DFT (PBE) predicts that CoAgCu2 (space group Cmmm) has a magnetic moment of 0.4 μB per atom.
PBEsol+D3(BJ) gives Ca2ZnAs2 (space group I4/mmm) a lowest optical phonon at the zone centre (negative if imaginary) of 20.27 cm⁻¹.
GW (G₀W₀@PBEsol) predicts that Cs2Se (space group P6_3/mmc) (pressurized to 2 GPa) has a theoretical band gap of 3.6 eV.
DFT (PBEsol) gives HfNb3O8 (space group Cmmm) (-0.8% [100] uniaxial strain) a longest distance from Nb to its first shell of neighbours of 2.077 Å and a mean transverse strain of 0.217 %.